Calculated properties

HSE predicts that the Si_Al–Y_Al pair in aluminum nitride (AlN) (charge 0, spin 1/2, about C1 symmetry, nucleus: N with 1 Si at 1.81 Å and 3 Al at 1.90 to 1.96 Å, 1.81 Å from the atom with the most spin) has a principal component of A(¹⁴N) with the smallest absolute value of 43.9 MHz, an intermediate-magnitude principal value of the ¹⁴N hyperfine tensor of 44.0 MHz, a ¹⁴N hyperfine A-tensor eigenvalue with the largest absolute value of 52.1 MHz and a core-polarization correction to the ¹⁴N Fermi-contact hyperfine coupling of -1.80 MHz.
binary-encounter-Bethe (BEB) theory on Hartree-Fock orbitals with an ωB97M-V threshold predicts that gaseous GeBr3 (name: tribromogermyl radical) (remark: this method missed its lab check) has a maximum total electron ionization cross section σ_max of 14.6 Å².
HSE06 on r2SCAN geometries gives a Zn atom (bonded to 4 O; 3.78 Å from the defect) (the lower in coupling of 2 such) at an O vacancy (charge +2; the missing O was bonded to 3 In; nearest metals In at 2.0 Å, In at 2.3 Å, Zn at 3.3 Å, In at 3.3 Å and In at 3.6 Å) in indium zinc oxide (amorphous, 2 In per 1 Zn) (remark: such values missed their lab check; a learned potential made the glass; the structure isn't a minimum in HSE06; includes a lasting rearrangement of the glass) an electric quadrupole interaction constant C_Q(⁶⁷Zn) of -26.5 MHz.
HSE gives a Nb_Bi center in monoclinic Bi1 Sb1 Te3 (space group P2/m, #10) (alloy with an ordered atomic arrangement) (remark: an unsure finite-size correction; a charge may not be stable; this method missed its lab check on levels) a ZPL energy for electron capture by the +1 charge state of 0.36 eV, a relaxation energy E_rel (electron capture, initial charge +1) of 0.12 eV, an emission peak energy for radiative electron capture in charge state +1 of 0.25 eV and an emission FWHM at room temperature for electron capture in charge state +1 of 0.18 eV.
CCSD(T)//ωB97X-D3(BJ) gives the gas-phase dissociative electron attachment e⁻ + MgCl(OtBu) → Mg(OtBu)⁻ + Cl (remark: not checked against measurements) a thermochemical threshold at 0 K of 3.50 eV.
RPBE gives O diffusion along the Σ11 [1-10] symmetric tilt boundary with a (113) boundary plane in fcc Ag (remark: the same calculation in r2SCAN missed its lab check) a relative energy of substitutional O, referenced to the most stable O state there of 0.49 eV and an energy of interstitial O above the most favourable O configuration there of 0.00 eV.
RPBE gives Al3Sc (space group Pm-3m) (L12 structure, in tension along [211], other stresses relaxed) (remark: not checked against measurements; in r2SCAN an instability sets in before the peak) an engineering tensile strain at peak stress of 22.5 %.
G0W0@ωB97X-D3(BJ)//ωB97X-D3(BJ) gives gaseous CoHCl2 (name: dichlorohydridocobalt) (remark: not checked against measurements) a binding energy of occupied level 19 counted down from the HOMO, degenerate levels counted once of 25.1 eV.